Compound & Symmetry & Case & Theory & Remark & Result \\
\hline
palladium bismuth selenide (Pd$_3$Bi$_2$Se$_2$) & C2/m & r²SCAN geometry, cell setting with c < b < a & r2SCAN + Boltzmann transport with a constant mean free path & this method missed its lab check; the mean Hall coefficient's sign depends on the scattering that is assumed; the bands' parts of the mean Hall coefficient nearly cancel, so unequal scattering could change even its sign & directionally averaged low-field Hall coefficient R$_0$ at T = 295 K -0.193 ×10⁻¹⁰ m³/C \\
BaZn5 & Cmcm & r2SCAN structure, axes c < b < a & r2SCAN with spin–orbit coupling + Boltzmann transport with a constant relaxation time & the same calculation in r2SCAN missed its lab check on Hall coefficients for a constant mean free path & low-field ordinary Hall constant at 295 K for a field applied along the a direction (positive if hole-like) 6.17 ×10⁻¹⁰ m³/C; weak-field ordinary Hall coefficient at 295 K with the magnetic field along the b axis 2.20 ×10⁻¹⁰ m³/C; initial slope dρ_H/dB of the ordinary Hall resistivity at 295 K for B ∥ c (negative if electron-like) -1.37 ×10⁻¹⁰ m³/C; directionally averaged low-field Hall coefficient R$_0$ at T = 295 K 2.33 ×10⁻¹⁰ m³/C \\
orthorhombic RhGe & - & short axis b, intermediate axis a, long axis c & r2SCAN + Boltzmann transport with electron-phonon scattering & this method missed its lab check on Hall coefficients for a constant mean free path; so anisotropic that a polycrystal's value can lie far from the mean & low-field ordinary Hall constant at 295 K for a field applied along the a direction (positive if hole-like) 4.21 ×10⁻¹⁰ m³/C; weak-field ordinary Hall coefficient at 295 K with the magnetic field along the b axis 2.55 ×10⁻¹⁰ m³/C; initial slope dρ_H/dB of the ordinary Hall resistivity at 295 K for B ∥ c (negative if electron-like) 4.80 ×10⁻¹⁰ m³/C; directionally averaged low-field Hall coefficient R$_0$ at T = 295 K 3.85 ×10⁻¹⁰ m³/C; Hall mobility μ$_H$ limited by electron-phonon scattering (T = 295 K, from orientationally averaged quantities) 9.0 cm² V⁻¹ s⁻¹ \\
molybdenum nickel phosphide (MoNiP$_2$) & P6$_3$/mmc & r2SCAN lattice parameters and atomic positions & PBEsol + Boltzmann transport with a constant mean free path & the same calculation in r2SCAN missed its lab check; the mean Hall coefficient's sign depends on the scattering that is assumed & low-field ordinary Hall constant at 295 K for a field applied along the a direction (positive if hole-like) 1.73 ×10⁻¹⁰ m³/C; initial slope dρ_H/dB of the ordinary Hall resistivity at 295 K for B ∥ c (negative if electron-like) -8.57 ×10⁻¹⁰ m³/C; directionally averaged low-field Hall coefficient R$_0$ at T = 295 K -1.71 ×10⁻¹⁰ m³/C \\
Y-Ir compound Y$_5$Ir$_3$ & P6$_3$/mcm & r2SCAN lattice parameters and atomic positions & r2SCAN + Boltzmann transport with a constant mean free path & this method missed its lab check; the structure isn't fully relaxed; the mean Hall coefficient's sign depends on the scattering that is assumed; the bands' parts of the mean Hall coefficient nearly cancel, so unequal scattering could change even its sign & low-field ordinary Hall constant at 295 K for a field applied along the a direction (positive if hole-like) -5.86 ×10⁻¹⁰ m³/C; initial slope dρ_H/dB of the ordinary Hall resistivity at 295 K for B ∥ c (negative if electron-like) 0.295 ×10⁻¹⁰ m³/C; directionally averaged low-field Hall coefficient R$_0$ at T = 295 K -3.81 ×10⁻¹⁰ m³/C \\
Sc-Ni-Ga compound ScNiGa$_2$ & Cmcm & r2SCAN-optimized geometry with lattice parameters a < c < b & PBEsol + Boltzmann transport with a constant relaxation time & the same calculation in r2SCAN missed its lab check on Hall coefficients for a constant mean free path & low-field ordinary Hall constant at 295 K for a field applied along the a direction (positive if hole-like) 0.125 ×10⁻¹⁰ m³/C; weak-field ordinary Hall coefficient at 295 K with the magnetic field along the b axis 4.89 ×10⁻¹⁰ m³/C; initial slope dρ_H/dB of the ordinary Hall resistivity at 295 K for B ∥ c (negative if electron-like) 3.50 ×10⁻¹⁰ m³/C; directionally averaged low-field Hall coefficient R$_0$ at T = 295 K 2.84 ×10⁻¹⁰ m³/C \\
lutetium magnesium germanide (Lu$_2$MgGe$_2$) & P4/mbm & r2SCAN lattice parameters and atomic positions & HSE06 + Boltzmann transport with a constant mean free path & the same calculation in r2SCAN missed its lab check & low-field ordinary Hall constant at 295 K for a field applied along the a direction (positive if hole-like) -2.77 ×10⁻¹⁰ m³/C; initial slope dρ_H/dB of the ordinary Hall resistivity at 295 K for B ∥ c (negative if electron-like) 16.1 ×10⁻¹⁰ m³/C; directionally averaged low-field Hall coefficient R$_0$ at T = 295 K 3.52 ×10⁻¹⁰ m³/C \\
Sr-Sn compound Sr$_5$Sn$_3$ & I4/mcm & r2SCAN lattice parameters and atomic positions & r2SCAN with spin–orbit coupling + Boltzmann transport with a constant relaxation time & the same calculation in r2SCAN missed its lab check on Hall coefficients for a constant mean free path; the structure isn't fully relaxed; its Fermi surface is small, so slight doping could change this greatly; a component's sign depends on the scattering that is assumed & low-field ordinary Hall constant at 295 K for a field applied along the a direction (positive if hole-like) -518 ×10⁻¹⁰ m³/C; initial slope dρ_H/dB of the ordinary Hall resistivity at 295 K for B ∥ c (negative if electron-like) -366 ×10⁻¹⁰ m³/C; directionally averaged low-field Hall coefficient R$_0$ at T = 295 K -467 ×10⁻¹⁰ m³/C \\
CuCo2S4 & Fd-3m & r2SCAN structure & HSE06 + Boltzmann transport with a constant mean free path & the same calculation in r2SCAN missed its lab check & ordinary low-field Hall coefficient R$_H$ at 295 K (negative for electrons) 6.82 ×10⁻¹⁰ m³/C \\
Heusler YAu$_2$In & Fm$\bar{3}$m & r2SCAN lattice parameters and atomic positions & LAK + Boltzmann transport with a constant mean free path & the same calculation in r2SCAN missed its lab check; the mean Hall coefficient's sign depends on the scattering that is assumed & ordinary low-field Hall coefficient R$_H$ at 295 K (negative for electrons) 1.22 ×10⁻¹⁰ m³/C \\
niobium vanadium phosphide (NbVP) & Pnma & r2SCAN-relaxed structure, b < a < c & LAK + Boltzmann transport with a constant relaxation time & the same calculation in r2SCAN missed its lab check on Hall coefficients for a constant mean free path & low-field ordinary Hall constant at 295 K for a field applied along the a direction (positive if hole-like) -3.13 ×10⁻¹⁰ m³/C; weak-field ordinary Hall coefficient at 295 K with the magnetic field along the b axis -2.70 ×10⁻¹⁰ m³/C; initial slope dρ_H/dB of the ordinary Hall resistivity at 295 K for B ∥ c (negative if electron-like) -2.02 ×10⁻¹⁰ m³/C; directionally averaged low-field Hall coefficient R$_0$ at T = 295 K -2.62 ×10⁻¹⁰ m³/C \\
barium aluminum silicide (BaAl$_2$Si$_2$) & I4/mmm & r2SCAN lattice parameters and atomic positions & r2SCAN + Boltzmann transport with a constant mean free path & this method missed its lab check; a component's sign depends on the scattering that is assumed & low-field ordinary Hall constant at 295 K for a field applied along the a direction (positive if hole-like) 13.8 ×10⁻¹⁰ m³/C; initial slope dρ_H/dB of the ordinary Hall resistivity at 295 K for B ∥ c (negative if electron-like) 3.52 ×10⁻¹⁰ m³/C; directionally averaged low-field Hall coefficient R$_0$ at T = 295 K 10.4 ×10⁻¹⁰ m³/C \\